DFT results

When the reaction [C4H9O3P]H* + Hf(NEtMe)4 → [C4H9O3P]Hf(NEtMe)3* + HNEtMe (Hf(NEtMe)4 = tetrakis(ethylmethylamido)hafnium) at a full inhibitor layer of butylphosphonic acid (bound by BuPO3H2 + OH* → PC4H10O3* + H2O; 3.4 per nm²), less one molecule per cell, on amorphous SiO2 film surface with an areal OH density of 4.1/nm² (at a gas pressure of 10 Pa, in a 1.45 nm² simulation cell) is calculated with transition-state theory on ωB97M-V//r²SCAN+rVV10 (remark: not checked against measurements; an upper limit; one patch of a glass that a learned potential made; the slab has a lower form; with estimated vibrations), the log10 of the reaction probability per collision (250 °C) is 0.0. When Sb on Al's site in α-Al2O3 in R-3c (charge -1, spin 1/2, about C3 symmetry, nucleus: Al with 6 O at 1.80 to 1.99 Å, 3.94 Å from the atom with the most spin, mean of 3 alike) is calculated with DD-PBE0 on HSE06 geometries (remark: the isotropic part lacks core polarization), the isotropic ²⁷Al hyperfine coupling a is 3.25 MHz and the axial ²⁷Al hyperfine coupling b (A∥ = a + 2b) is 0.47 MHz. We ran ωB97M-V//ωB97X-D3(BJ) on gaseous Sn(SH) (name: (sulfanyl)tin) and found that its Sn 5p share of the orbital emptied by vertical ionization is 93 % and its root-mean-square radius of the orbital emptied by vertical ionization is 1.9 Å. When an O atom (bonded to 2 Ga and 2 Zn; 2.61 Å from the defect) at an O vacancy (charge 0; the missing O was bonded to 1 In, 2 Ga and 1 Zn; nearest metals In at 1.2 Å, Ga at 1.7 Å, Ga at 2.3 Å, Zn at 2.6 Å and In at 3.6 Å) in amorphous InGaZnO4 (cooled at 270 K/ps) is calculated with HSE06 on r²SCAN geometries (remark: such values missed their lab check; a learned potential made the glass), the quadrupole coupling C_Q of ¹⁷O is 3.45 MHz. When an O atom (bonded to 3 In; 2.86 Å from the defect) at an O vacancy holding one H (charge -1; as H on metal; the missing O was bonded to 4 In; nearest metals In at 2.2 Å, In at 2.4 Å, In at 2.5 Å, In at 2.6 Å and In at 2.6 Å) in amorphous multicomponent oxide with In, Ga and Zn cations in a mole ratio of 10:1:1 is calculated with LAK on r²SCAN geometries (remark: such values missed their lab check; a learned potential made the glass; it may ionize in a larger cell; metals trap two of the electrons, and in HSE06 such forms are almost never as stable as charge +1), the quadrupole coupling C_Q of ¹⁷O is 4.58 MHz. When an isolated pair of neutral Co and Cd atoms (lowest electronic state found, relative to the separate atoms) is calculated with scalar-relativistic LDA (remark: not checked against measurements), the interaction energy (0.7 Å apart) is 589.0 eV, the interaction energy (0.8 Å apart) is 351.3 eV, the interaction energy (0.9 Å apart) is 219.9 eV, the interaction energy (1 Å apart) is 140.9 eV, the interaction energy (1.1 Å apart) is 90.79 eV and the interaction energy (1.2 Å apart) is 57.98 eV. We ran rev-vdW-DF2 on SiCl2I2 adsorbed at the Si-terminated (011) face of MnP-structured RhSi, with axes b < a < c and found that its zero-point energy change on adsorption is 0 eV, its net Bader charge on the adsorbate is -0.02 e, its work function change on adsorption (one adsorbate per 1.58 nm²) is -0.23 eV and its highest harmonic wavenumber of the adsorbate is 541 cm-1. When polar Pca2₁ Hf0.5Zr0.5O2 containing Zn on 3.12% of cation sites together with compensating O-site vacancies on 1.56% of O sites (single-domain (001) epitaxial film at 0% in-plane biaxial strain, single Zr16Hf15ZnO63 SQS, 1 ∥ long axis, 3 ∥ polarization defined relative to the fluorite phase) is calculated with r2SCAN meta-GGA (remark: not checked against measurements), the elastic constant C44 is 83 GPa, the elastic constant C55 is 79 GPa and the elastic constant C66 is 116 GPa. When the reaction Ru(dmbd)(CO)3* → Ru(CO)3* + dmbd* on Ru(0001) precovered with 0.6 dmbd per nm² (1.59 nm² cell, dmbd: 2,3-dimethylbutadiene) is calculated with rev-vdW-DF2 (remark: this method missed its lab check on clean surfaces' barriers; a ligand is bound by another atom than usual; DFT didn't follow the whole path), the activation barrier from the adsorbed reactant is 1.37 eV. We ran ωB97M-V/SMD//B3LYP-D4 on H3PO4-mediated In–As bond scission in the InAs model cluster InCl2(H2O)-AsH2 in water (microsolvated by 3 extra waters, 1 mol/L etchant, metal binds the entering ligand first) (remark: this method missed its lab check; includes the metal's uptake of water; the metal may hold too few waters) and found that its Gibbs energy of the product complex relative to the separated reactants (25 °C) is 22.9 kJ/mol. We ran HSE06 hybrid DFT on Y3In5 in Cmcm, no. 63 (after r2SCAN structural relaxation, unit cell with b < a < c) and found that its ballistic conductance per area (across the (111) plane) is 0.304 ×10¹⁵ S/m². We ran HSE06 hybrid DFT on P21/c ZrO2 co-doped with 6.25% Gd and 3.12% Ti on the cation sublattice, charge-compensated by vacancies on 1.56% of O sites (zero stress, one Zr29Gd2TiO63 special quasirandom structure (SQS)) and found that its mean static permittivity (at fixed strain) is 19.6, its lowest principal static permittivity (at fixed strain) is 17.1, its middle principal static permittivity (at fixed strain) is 20.0 and its highest principal static permittivity (at fixed strain) is 21.5.